| crystal | symmetry | system | functional | calculated Eg [eV] | experimental value |
|---|---|---|---|---|---|
| N2Sr | I4/mmm | spin-restricted | DFT-HSE06 | 0.00 | - |
| AlF4Li | P21/c | - | DFT-HSE06 | 10.14 | - |
| cinnabar HgTe | - | start: r²SCAN | GW (G0W0 from r²SCAN) | 0.98 | HgTe (F-43m): band gap 0.0 eV (300 K) |
| AsBaFMg | P4/nmm | start: HSE06 | GW (G0W0 from HSE06) | 3.02 | - |